First-principles data

compound, case, functional, remark, ECoN in cation layer 7 (numbered from the side with the higher vacuum level), ECoN in cation layer 8 (numbered from the side with the higher vacuum level)
"t-Hf0.5Zr0.5O2 (112) slab in vacuum (P42/nmc, 8 cation layers)", "Miller indices referred to a 3.6 × 3.6 × 5.2 Å cell, alternating Hf and Zr planes, under -1.5% biaxial strain, clean surfaces", r2SCAN+rVV10, not checked against measurements, 6.2, 5.3